interstitial H near the interface of monoclinic HfO2(001) on amorphous SiO2, 0.5 Å into the amorphous SiO2 from interface 2, bonded to 1 O at charge +1, bonded to 2 Hf at charge -1 | DFT-HSE06 (remark: one site in one model; shallow levels aren't counted) | stable charge with the Fermi level at the VBM of monoclinic HfO2 1 e | stable charge with the Fermi level at the CBM of monoclinic HfO2 -1 e